GaAlSb2 (space group P-4m2), interstitial B, an ordered alloy | r2SCAN+rVV10 (remark: the guest may have taken a host atom's site) | d_min(B–Sb), q = +1: 2.35 angstrom